H-transfer step from adsorbed CHCHCHCHCCH2C to the Ir(100) surface, CHCHCHCHCCH2C* → CHCCHCHCCH2C* + H* by rev-vdW-DF2 → C-H distance in the transition state (breaking bond) 1.35 Å, magnitude of the transition state's imaginary frequency (rigid slab) 322 cm-1, net Bader charge on the adsorbate in the transition state -0.75 e, zero-point correction to the forward barrier -0.04 eV
the reaction Rh(CH2CHCH2)(CO)2* + O* → Rh(CH2CHCH)(CO)2* + OH* on Rh(211) precovered with 7.5 O per nm², 1.07 nm² cell by rev-vdW-DF2 (remark: the layer rearranges into a higher form than its reference, and a lower one may exist) → C-H distance in the transition state (breaking bond) 1.27 Å, H-O distance in the transition state (forming bond) 1.34 Å, magnitude of the transition state's imaginary frequency (rigid slab) 1096 cm-1, net Bader charge on the adsorbate in the transition state -0.51 e, zero-point correction to the forward barrier -0.12 eV